Relaxed structures from a DFT study of the etch step *ReBr3 + *Br → ReBr4(g) (the Re is an adatom, and takes Br from the terrace) on Re(0001) with 3.8 Br per nm² on its terrace

They can include metastable forms and reference structures, such as a clean host or a free molecule. Learned potentials proposed many of the starting structures, and made any amorphous part.

A slab (7 Br and 65 Re atoms), relaxed in r2SCAN+rVV10 with the first 32 atoms held:
72
Lattice="11.006 0 0 -5.503 9.5315 0 0 0 22.5" pbc="T T F"
Re 0 1.589 6
Re 2.752 1.589 6
Re 5.503 1.589 6
Re 8.255 1.589 6
Re -1.376 3.971 6
Re 1.376 3.971 6
Re 4.127 3.971 6
Re 6.879 3.971 6
Re -2.752 6.354 6
Re 0 6.354 6
Re 2.752 6.354 6
Re 5.503 6.354 6
Re -4.127 8.737 6
Re -1.376 8.737 6
Re 1.376 8.737 6
Re 4.127 8.737 6
Re 1.376 0.794 8.226
Re 4.127 0.794 8.226
Re 6.879 0.794 8.226
Re 9.63 0.794 8.226
Re 0 3.177 8.226
Re 2.752 3.177 8.226
Re 5.503 3.177 8.226
Re 8.255 3.177 8.226
Re -1.376 5.56 8.226
Re 1.376 5.56 8.226
Re 4.127 5.56 8.226
Re 6.879 5.56 8.226
Re -2.752 7.943 8.226
Re 0 7.943 8.226
Re 2.752 7.943 8.226
Re 5.503 7.943 8.226
Re 2.761 1.574 10.448
Re 5.539 6.349 10.436
Re 0.002 1.596 10.493
Re 5.49 1.591 10.508
Re 8.251 1.589 10.521
Re -1.385 3.971 10.542
Re 1.367 3.992 10.537
Re 6.876 3.991 10.507
Re 2.723 6.341 10.511
Re -4.12 8.738 10.528
Re 1.375 8.738 10.496
Re 4.126 8.738 10.512
Re 4.13 3.972 10.558
Re 0.006 6.336 10.564
Re -2.745 6.357 10.596
Re -1.386 8.728 10.551
Re 1.348 0.821 12.589
Re 4.144 0.839 12.598
Re 6.889 0.767 12.583
Re 9.604 0.782 12.609
Re 0.001 3.142 12.615
Re 2.68 3.081 12.639
Re 5.509 3.158 12.63
Re 8.227 3.186 12.596
Re 4.194 5.681 12.61
Re -0.009 7.93 12.58
Re 2.742 7.972 12.591
Re 5.521 7.955 12.567
Re 6.825 5.538 12.651
Re -1.37 5.594 12.71
Re 1.442 5.566 12.728
Re -2.709 7.926 12.775
Re 3.564 4.337 14.476
Br -4.317 8.892 14.745
Br 8.244 0.006 14.791
Br -1.404 3.755 14.753
Br -1.189 7.364 14.852
Br 4.771 2.107 15.061
Br 6.107 5.292 15.296
Br 1.762 5.618 15.531

A slab (7 Br and 65 Re atoms), relaxed in r2SCAN+rVV10 with the first 32 atoms held:
72
Lattice="11.006 0 0 -5.503 9.5315 0 0 0 22.5" pbc="T T F"
Re 0 1.589 6
Re 2.752 1.589 6
Re 5.503 1.589 6
Re 8.255 1.589 6
Re -1.376 3.971 6
Re 1.376 3.971 6
Re 4.127 3.971 6
Re 6.879 3.971 6
Re -2.752 6.354 6
Re 0 6.354 6
Re 2.752 6.354 6
Re 5.503 6.354 6
Re -4.127 8.737 6
Re -1.376 8.737 6
Re 1.376 8.737 6
Re 4.127 8.737 6
Re 1.376 0.794 8.226
Re 4.127 0.794 8.226
Re 6.879 0.794 8.226
Re 9.63 0.794 8.226
Re 0 3.177 8.226
Re 2.752 3.177 8.226
Re 5.503 3.177 8.226
Re 8.255 3.177 8.226
Re -1.376 5.56 8.226
Re 1.376 5.56 8.226
Re 4.127 5.56 8.226
Re 6.879 5.56 8.226
Re -2.752 7.943 8.226
Re 0 7.943 8.226
Re 2.752 7.943 8.226
Re 5.503 7.943 8.226
Re 2.765 1.567 10.435
Re -0.002 1.591 10.52
Re 5.49 1.59 10.498
Re 8.251 1.592 10.52
Re -1.385 3.969 10.502
Re 1.369 3.998 10.515
Re 6.873 3.992 10.508
Re 2.731 6.344 10.525
Re 5.529 6.348 10.452
Re -4.123 8.731 10.528
Re 1.375 8.734 10.528
Re 4.126 8.732 10.488
Re 4.126 3.964 10.561
Re -2.754 6.366 10.558
Re 0.017 6.361 10.566
Re -1.375 8.726 10.587
Re 1.378 0.777 12.577
Re 4.129 0.833 12.601
Re 6.869 0.775 12.56
Re 9.628 0.825 12.608
Re 2.66 3.059 12.637
Re 5.506 3.139 12.623
Re -0.044 3.178 12.601
Re 8.26 3.179 12.604
Re -1.376 5.574 12.573
Re 4.178 5.651 12.63
Re 2.792 7.949 12.596
Re 5.47 7.958 12.584
Re 1.414 5.511 12.715
Re 6.829 5.521 12.651
Re -0.025 7.915 12.746
Re -2.71 7.924 12.769
Re 3.545 4.257 14.476
Br -4.317 8.876 14.746
Br 9.594 2.405 14.792
Br -1.418 6.906 14.831
Br 1.588 8.859 14.757
Br 4.789 2.099 15.095
Br 6.248 5.249 15.255
Br 1.637 5.343 15.551

A slab (7 Br and 65 Re atoms), relaxed in r2SCAN+rVV10 with the first 32 atoms held:
72
Lattice="11.006 0 0 -5.503 9.5315 0 0 0 22.5" pbc="T T F"
Re 0 1.589 6
Re 2.752 1.589 6
Re 5.503 1.589 6
Re 8.255 1.589 6
Re -1.376 3.971 6
Re 1.376 3.971 6
Re 4.127 3.971 6
Re 6.879 3.971 6
Re -2.752 6.354 6
Re 0 6.354 6
Re 2.752 6.354 6
Re 5.503 6.354 6
Re -4.127 8.737 6
Re -1.376 8.737 6
Re 1.376 8.737 6
Re 4.127 8.737 6
Re 1.376 0.794 8.226
Re 4.127 0.794 8.226
Re 6.879 0.794 8.226
Re 9.63 0.794 8.226
Re 0 3.177 8.226
Re 2.752 3.177 8.226
Re 5.503 3.177 8.226
Re 8.255 3.177 8.226
Re -1.376 5.56 8.226
Re 1.376 5.56 8.226
Re 4.127 5.56 8.226
Re 6.879 5.56 8.226
Re -2.752 7.943 8.226
Re 0 7.943 8.226
Re 2.752 7.943 8.226
Re 5.503 7.943 8.226
Re 0.015 1.6 10.509
Re 2.74 1.584 10.451
Re 5.501 1.583 10.498
Re 8.252 1.586 10.529
Re -1.367 3.965 10.509
Re 4.134 3.97 10.504
Re 6.878 3.967 10.528
Re -0.022 6.347 10.466
Re 5.502 6.349 10.487
Re 2.779 6.36 10.511
Re -4.124 8.733 10.542
Re -1.389 8.724 10.535
Re 1.383 8.729 10.544
Re 4.117 8.73 10.539
Re 1.373 3.979 10.587
Re -2.766 6.367 10.556
Re 1.382 0.794 12.577
Re 4.176 0.815 12.565
Re 6.873 0.765 12.619
Re 9.623 0.789 12.568
Re 5.497 3.163 12.633
Re 8.257 3.205 12.599
Re 6.846 5.544 12.605
Re -1.377 5.582 12.561
Re 4.111 5.568 12.576
Re 1.358 5.657 12.611
Re -0.04 7.946 12.588
Re 5.526 7.912 12.576
Re 2.794 3.084 12.693
Re -0.045 3.169 12.719
Re -2.705 7.918 12.812
Re 2.78 7.974 12.792
Re 1.8 4.132 14.568
Br 8.217 0.21 14.81
Br 6.845 3.999 14.775
Br -1.222 7.064 14.832
Br -4.304 8.822 14.77
Br 3.174 6.301 14.935
Br -0.179 2.891 15.346
Br 2.972 3.527 16.695

A slab (7 Br and 65 Re atoms), relaxed in r2SCAN+rVV10 with the first 32 atoms held:
72
Lattice="11.006 0 0 -5.503 9.5315 0 0 0 25" pbc="T T F"
Re 0 1.589 6
Re 2.752 1.589 6
Re 5.503 1.589 6
Re 8.255 1.589 6
Re -1.376 3.971 6
Re 1.376 3.971 6
Re 4.127 3.971 6
Re 6.879 3.971 6
Re -2.752 6.354 6
Re 0 6.354 6
Re 2.752 6.354 6
Re 5.503 6.354 6
Re -4.127 8.737 6
Re -1.376 8.737 6
Re 1.376 8.737 6
Re 4.127 8.737 6
Re 1.376 0.794 8.226
Re 4.127 0.794 8.226
Re 6.879 0.794 8.226
Re 9.63 0.794 8.226
Re 0 3.177 8.226
Re 2.752 3.177 8.226
Re 5.503 3.177 8.226
Re 8.255 3.177 8.226
Re -1.376 5.56 8.226
Re 1.376 5.56 8.226
Re 4.127 5.56 8.226
Re 6.879 5.56 8.226
Re -2.752 7.943 8.226
Re 0 7.943 8.226
Re 2.752 7.943 8.226
Re 5.503 7.943 8.226
Re 0.015 1.6 10.509
Re 2.74 1.585 10.451
Re 5.501 1.583 10.498
Re 8.252 1.586 10.528
Re -1.367 3.965 10.51
Re 4.134 3.97 10.504
Re 6.877 3.967 10.528
Re -0.022 6.346 10.465
Re 5.502 6.35 10.486
Re 2.779 6.359 10.511
Re -4.125 8.734 10.542
Re -1.39 8.724 10.535
Re 1.383 8.729 10.545
Re 4.117 8.73 10.539
Re 1.373 3.979 10.587
Re -2.767 6.368 10.556
Re 1.382 0.793 12.576
Re 4.175 0.815 12.565
Re 6.872 0.766 12.62
Re 9.622 0.789 12.568
Re 5.497 3.163 12.634
Re 8.257 3.205 12.598
Re 6.846 5.545 12.606
Re -1.377 5.583 12.561
Re 4.111 5.569 12.575
Re 1.357 5.658 12.613
Re -0.04 7.946 12.587
Re 5.527 7.913 12.576
Re 2.793 3.086 12.695
Re -0.046 3.169 12.718
Re -2.705 7.919 12.815
Re 2.781 7.975 12.792
Re 1.799 4.133 14.57
Br 8.217 0.208 14.81
Br 6.847 4.002 14.775
Br -1.224 7.064 14.832
Br -4.305 8.823 14.77
Br 3.179 6.298 14.937
Br -0.18 2.889 15.342
Br 2.966 3.522 16.698

A slab (3 Br and 64 Re atoms), relaxed in r2SCAN+rVV10 with the first 32 atoms held:
67
Lattice="11.006 0 0 -5.503 9.5315 0 0 0 25" pbc="T T F"
Re 0 1.589 6
Re 2.752 1.589 6
Re 5.503 1.589 6
Re 8.255 1.589 6
Re -1.376 3.971 6
Re 1.376 3.971 6
Re 4.127 3.971 6
Re 6.879 3.971 6
Re -2.752 6.354 6
Re 0 6.354 6
Re 2.752 6.354 6
Re 5.503 6.354 6
Re -4.127 8.737 6
Re -1.376 8.737 6
Re 1.376 8.737 6
Re 4.127 8.737 6
Re 1.376 0.794 8.226
Re 4.127 0.794 8.226
Re 6.879 0.794 8.226
Re 9.63 0.794 8.226
Re 0 3.177 8.226
Re 2.752 3.177 8.226
Re 5.503 3.177 8.226
Re 8.255 3.177 8.226
Re -1.376 5.56 8.226
Re 1.376 5.56 8.226
Re 4.127 5.56 8.226
Re 6.879 5.56 8.226
Re -2.752 7.943 8.226
Re 0 7.943 8.226
Re 2.752 7.943 8.226
Re 5.503 7.943 8.226
Re 0 1.588 10.507
Re 2.749 1.595 10.512
Re 5.505 1.586 10.521
Re -1.38 3.966 10.512
Re 4.128 3.969 10.516
Re 6.88 3.973 10.516
Re -2.75 6.357 10.521
Re 0.006 6.352 10.512
Re 2.748 6.354 10.521
Re 5.501 6.355 10.516
Re -1.381 8.733 10.512
Re 1.375 8.744 10.512
Re 4.134 8.736 10.512
Re 8.248 1.588 10.564
Re 1.379 3.978 10.564
Re -4.124 8.732 10.564
Re 1.371 0.806 12.613
Re 4.143 0.808 12.583
Re 9.643 0.792 12.613
Re -0.008 3.168 12.613
Re 5.476 3.194 12.597
Re 6.878 5.529 12.597
Re -1.396 5.567 12.583
Re 4.155 5.575 12.597
Re 0 7.943 12.579
Re 2.756 7.922 12.583
Re 6.834 0.758 12.666
Re 2.788 3.147 12.652
Re 8.263 3.224 12.652
Re 1.367 5.617 12.666
Re -2.698 7.922 12.666
Re 5.458 7.926 12.652
Br 8.258 1.578 14.742
Br 1.365 3.973 14.742
Br -4.12 8.746 14.741

A slab (3 Br and 64 Re atoms), relaxed in r2SCAN+rVV10 with the first 32 atoms held:
67
Lattice="11.006 0 0 -5.503 9.5315 0 0 0 25" pbc="T T F"
Re 0 1.589 6
Re 2.752 1.589 6
Re 5.503 1.589 6
Re 8.255 1.589 6
Re -1.376 3.971 6
Re 1.376 3.971 6
Re 4.127 3.971 6
Re 6.879 3.971 6
Re -2.752 6.354 6
Re 0 6.354 6
Re 2.752 6.354 6
Re 5.503 6.354 6
Re -4.127 8.737 6
Re -1.376 8.737 6
Re 1.376 8.737 6
Re 4.127 8.737 6
Re 1.376 0.794 8.226
Re 4.127 0.794 8.226
Re 6.879 0.794 8.226
Re 9.63 0.794 8.226
Re 0 3.177 8.226
Re 2.752 3.177 8.226
Re 5.503 3.177 8.226
Re 8.255 3.177 8.226
Re -1.376 5.56 8.226
Re 1.376 5.56 8.226
Re 4.127 5.56 8.226
Re 6.879 5.56 8.226
Re -2.752 7.943 8.226
Re 0 7.943 8.226
Re 2.752 7.943 8.226
Re 5.503 7.943 8.226
Re 0.003 1.594 10.515
Re 2.748 1.595 10.515
Re 5.505 1.591 10.523
Re 8.253 1.591 10.524
Re -1.377 3.969 10.516
Re 4.129 3.969 10.516
Re -2.752 6.358 10.518
Re 0.003 6.354 10.519
Re 2.748 6.354 10.519
Re 5.504 6.358 10.518
Re -1.379 8.735 10.51
Re 1.376 8.744 10.512
Re 4.131 8.735 10.51
Re 1.376 3.982 10.562
Re 6.879 3.973 10.56
Re -4.127 8.74 10.564
Re 1.376 0.811 12.623
Re 4.145 0.798 12.582
Re 6.879 0.757 12.611
Re 9.613 0.798 12.582
Re -0.05 3.148 12.63
Re 2.802 3.148 12.63
Re -1.377 5.583 12.585
Re 4.129 5.582 12.585
Re 6.879 5.563 12.623
Re -2.704 7.922 12.649
Re -0.01 7.945 12.592
Re 2.761 7.945 12.592
Re 5.456 7.922 12.649
Re 5.448 3.152 12.656
Re 8.31 3.152 12.656
Re 1.376 5.608 12.66
Br 1.375 3.949 14.714
Br 6.879 3.954 14.734
Br -4.127 8.741 14.737

A molecule (4 Br and 1 Re atoms, net moment 1 μB), relaxed in r2SCAN+rVV10:
5
pbc="F F F"
Re 0.014 -0.003 -0.017
Br -0.422 -0.818 -2.18
Br -0.395 -1.371 1.863
Br 2.319 0.459 -0.116
Br -1.516 1.733 0.45

A molecule (4 Br and 1 Re atoms, net moment 3 μB), relaxed in r2SCAN+rVV10:
5
pbc="F F F"
Re 0.003 0.008 0.002
Br -0.242 -0.946 -2.157
Br -0.556 -1.353 1.863
Br 2.294 0.548 -0.317
Br -1.499 1.743 0.61

A slab (3 Br and 64 Re atoms), relaxed in r2SCAN+rVV10 with the first 32 atoms held:
67
Lattice="11.006 0 0 -5.503 9.5315 0 0 0 25" pbc="T T F"
Re 0 1.589 6
Re 2.752 1.589 6
Re 5.503 1.589 6
Re 8.255 1.589 6
Re -1.376 3.971 6
Re 1.376 3.971 6
Re 4.127 3.971 6
Re 6.879 3.971 6
Re -2.752 6.354 6
Re 0 6.354 6
Re 2.752 6.354 6
Re 5.503 6.354 6
Re -4.127 8.737 6
Re -1.376 8.737 6
Re 1.376 8.737 6
Re 4.127 8.737 6
Re 1.376 0.794 8.226
Re 4.127 0.794 8.226
Re 6.879 0.794 8.226
Re 9.63 0.794 8.226
Re 0 3.177 8.226
Re 2.752 3.177 8.226
Re 5.503 3.177 8.226
Re 8.255 3.177 8.226
Re -1.376 5.56 8.226
Re 1.376 5.56 8.226
Re 4.127 5.56 8.226
Re 6.879 5.56 8.226
Re -2.752 7.943 8.226
Re 0 7.943 8.226
Re 2.752 7.943 8.226
Re 5.503 7.943 8.226
Re 0.006 1.586 10.512
Re 2.748 1.59 10.516
Re 5.5 1.594 10.516
Re 8.253 1.587 10.545
Re -1.382 3.969 10.508
Re 1.374 3.977 10.507
Re 4.131 3.971 10.511
Re -2.753 6.36 10.519
Re 0 6.35 10.515
Re 2.745 6.351 10.514
Re 5.504 6.359 10.506
Re -1.378 8.736 10.51
Re 1.381 8.74 10.542
Re 4.123 8.735 10.542
Re 6.873 3.973 10.559
Re -4.121 8.745 10.56
Re 4.155 0.806 12.583
Re 6.878 0.763 12.647
Re 9.609 0.806 12.628
Re -0.011 3.175 12.58
Re 2.753 3.178 12.588
Re 8.294 3.192 12.635
Re -1.36 5.57 12.589
Re 1.372 5.554 12.615
Re 4.104 5.581 12.581
Re 6.874 5.574 12.618
Re -2.71 7.92 12.642
Re -0.031 7.933 12.59
Re 5.497 7.908 12.61
Re 1.37 0.845 12.654
Re 5.464 3.158 12.662
Re 2.76 7.945 12.661
Br -4.106 8.742 14.736
Br 8.257 -0.001 14.804
Br 6.871 4.005 14.753

A slab (7 Br and 65 Re atoms), relaxed in r2SCAN+rVV10 with the first 32 atoms held:
72
Lattice="11.006 0 0 -5.503 9.5315 0 0 0 25" pbc="T T F"
Re 0 1.589 6
Re 2.752 1.589 6
Re 5.503 1.589 6
Re 8.255 1.589 6
Re -1.376 3.971 6
Re 1.376 3.971 6
Re 4.127 3.971 6
Re 6.879 3.971 6
Re -2.752 6.354 6
Re 0 6.354 6
Re 2.752 6.354 6
Re 5.503 6.354 6
Re -4.127 8.737 6
Re -1.376 8.737 6
Re 1.376 8.737 6
Re 4.127 8.737 6
Re 1.376 0.794 8.226
Re 4.127 0.794 8.226
Re 6.879 0.794 8.226
Re 9.63 0.794 8.226
Re 0 3.177 8.226
Re 2.752 3.177 8.226
Re 5.503 3.177 8.226
Re 8.255 3.177 8.226
Re -1.376 5.56 8.226
Re 1.376 5.56 8.226
Re 4.127 5.56 8.226
Re 6.879 5.56 8.226
Re -2.752 7.943 8.226
Re 0 7.943 8.226
Re 2.752 7.943 8.226
Re 5.503 7.943 8.226
Re -0.002 1.592 10.516
Re 2.767 1.575 10.536
Re 5.492 1.587 10.532
Re 8.269 1.587 10.53
Re -1.378 3.979 10.542
Re 1.371 3.969 10.457
Re 6.883 3.97 10.464
Re 2.763 6.337 10.489
Re 5.496 6.343 10.492
Re -4.124 8.735 10.502
Re 1.377 8.731 10.513
Re 4.125 8.741 10.545
Re -1.375 8.753 10.518
Re 4.134 3.973 10.559
Re -2.737 6.36 10.561
Re -0.022 6.352 10.558
Re 1.397 5.564 12.54
Re 6.856 5.564 12.543
Re 1.353 0.781 12.599
Re 6.905 0.753 12.573
Re -0.002 3.153 12.594
Re 2.673 3.166 12.642
Re 8.262 3.192 12.589
Re 2.751 7.934 12.604
Re 5.508 7.935 12.564
Re -2.777 7.994 12.617
Re 0.005 7.952 12.6
Re 4.152 0.746 12.692
Re 9.616 0.799 12.675
Re 5.613 3.156 12.689
Re 4.124 5.577 12.667
Re -1.376 5.524 12.813
Re 4.105 3.027 14.658
Br -3.085 6.468 14.748
Br 0.269 6.329 14.766
Br 2.852 9.404 14.808
Br 1.382 2.503 14.934
Br 6.672 3.132 15.205
Br 4.21 0.641 15.366
Br 3.961 5.413 15.385

A slab (7 Br and 65 Re atoms), relaxed in r2SCAN+rVV10 with the first 32 atoms held:
72
Lattice="11.006 0 0 -5.503 9.5315 0 0 0 25" pbc="T T F"
Re 0 1.589 6
Re 2.752 1.589 6
Re 5.503 1.589 6
Re 8.255 1.589 6
Re -1.376 3.971 6
Re 1.376 3.971 6
Re 4.127 3.971 6
Re 6.879 3.971 6
Re -2.752 6.354 6
Re 0 6.354 6
Re 2.752 6.354 6
Re 5.503 6.354 6
Re -4.127 8.737 6
Re -1.376 8.737 6
Re 1.376 8.737 6
Re 4.127 8.737 6
Re 1.376 0.794 8.226
Re 4.127 0.794 8.226
Re 6.879 0.794 8.226
Re 9.63 0.794 8.226
Re 0 3.177 8.226
Re 2.752 3.177 8.226
Re 5.503 3.177 8.226
Re 8.255 3.177 8.226
Re -1.376 5.56 8.226
Re 1.376 5.56 8.226
Re 4.127 5.56 8.226
Re 6.879 5.56 8.226
Re -2.752 7.943 8.226
Re 0 7.943 8.226
Re 2.752 7.943 8.226
Re 5.503 7.943 8.226
Re -0.002 1.582 10.511
Re 2.767 1.588 10.541
Re 5.471 1.571 10.504
Re -1.384 3.964 10.543
Re 1.375 3.97 10.505
Re 6.905 3.99 10.497
Re 2.759 6.343 10.516
Re 5.503 6.343 10.509
Re -2.743 6.368 10.506
Re 0.005 6.359 10.508
Re -4.124 8.739 10.537
Re -1.377 8.739 10.544
Re 1.374 8.735 10.53
Re 4.127 8.726 10.486
Re 8.246 1.604 10.552
Re 4.122 3.973 10.562
Re 1.382 0.79 12.6
Re 6.858 0.774 12.601
Re 9.627 0.795 12.585
Re 5.55 3.13 12.598
Re -0.033 3.172 12.57
Re 1.361 5.531 12.565
Re 6.896 5.539 12.566
Re -1.362 5.587 12.583
Re -2.722 7.921 12.638
Re -0.017 7.922 12.637
Re 2.778 7.949 12.589
Re 5.487 7.94 12.59
Re 4.139 0.808 12.677
Re 2.678 3.144 12.738
Re 4.134 5.638 12.683
Re 8.284 3.156 12.788
Re 4.254 3.512 14.695
Br 1.468 8.632 14.741
Br -4.167 8.685 14.739
Br 9.596 2.092 14.847
Br 6.817 4.104 14.906
Br 1.778 3.35 15.239
Br 4.027 5.906 15.343
Br 4.37 1.133 15.48

A slab (7 Br and 65 Re atoms), relaxed in r2SCAN+rVV10 with the first 32 atoms held:
72
Lattice="11.006 0 0 -5.503 9.5315 0 0 0 25" pbc="T T F"
Re 0 1.589 6
Re 2.752 1.589 6
Re 5.503 1.589 6
Re 8.255 1.589 6
Re -1.376 3.971 6
Re 1.376 3.971 6
Re 4.127 3.971 6
Re 6.879 3.971 6
Re -2.752 6.354 6
Re 0 6.354 6
Re 2.752 6.354 6
Re 5.503 6.354 6
Re -4.127 8.737 6
Re -1.376 8.737 6
Re 1.376 8.737 6
Re 4.127 8.737 6
Re 1.376 0.794 8.226
Re 4.127 0.794 8.226
Re 6.879 0.794 8.226
Re 9.63 0.794 8.226
Re 0 3.177 8.226
Re 2.752 3.177 8.226
Re 5.503 3.177 8.226
Re 8.255 3.177 8.226
Re -1.376 5.56 8.226
Re 1.376 5.56 8.226
Re 4.127 5.56 8.226
Re 6.879 5.56 8.226
Re -2.752 7.943 8.226
Re 0 7.943 8.226
Re 2.752 7.943 8.226
Re 5.503 7.943 8.226
Re 0.001 1.585 10.545
Re 2.772 1.576 10.5
Re 5.5 1.586 10.475
Re 8.26 1.587 10.534
Re -1.361 3.964 10.515
Re 1.377 3.999 10.495
Re 6.884 3.98 10.489
Re 2.734 6.339 10.489
Re 5.522 6.345 10.504
Re -2.746 6.359 10.519
Re -4.137 8.74 10.496
Re 1.376 8.724 10.542
Re 4.13 8.726 10.512
Re 4.129 3.964 10.572
Re 0.004 6.362 10.568
Re -1.368 8.731 10.559
Re 1.403 0.754 12.584
Re 4.131 0.828 12.582
Re 6.865 0.797 12.588
Re 9.651 0.796 12.642
Re -0.03 3.184 12.626
Re 8.278 3.168 12.62
Re 1.4 5.516 12.649
Re 6.874 5.526 12.574
Re -1.393 5.588 12.592
Re 4.089 5.627 12.641
Re -2.752 7.939 12.614
Re 2.756 7.957 12.6
Re 5.509 7.957 12.594
Re 5.576 3.131 12.727
Re 2.684 3.16 12.65
Re -0.049 7.928 12.777
Re 4.304 3.906 14.567
Br -1.371 2.377 14.783
Br -1.587 7.087 14.808
Br 1.537 8.862 14.76
Br 3.003 1.664 14.947
Br 5.501 6.237 14.895
Br 1.525 5.208 15.254
Br 5.188 3.474 16.853
